| compound | system | method | remark | s-channel spin population in the atom's projector augmented-wave sphere [electrons] | p-projected spin density integrated over the atomic PAW sphere [electrons] | d component of the site-projected spin magnetisation (PAW sphere) [electrons] |
|---|---|---|---|---|---|---|
| a-InGaZnO4 obtained at a quenching rate of 3 K ps⁻¹ | In atom (neighbours O at 2.07, 2.08, 2.15, 2.19 and 2.30 Å; nearest metal Ga at 3.04 Å; 4.04 Å from the defect) at an O vacancy (charge +1; the missing O was bonded to 1 In, 1 Ga and 1 Zn; nearest metals Ga at 1.9 Å, In at 2.1 Å, Zn at 2.2 Å, Ga at 3.6 Å and Ga at 3.7 Å) | LAK on r2SCAN geometries | a learned potential made the glass; this form is never the stable one in HSE06 | 0.001 | -0.001 | 0.000 |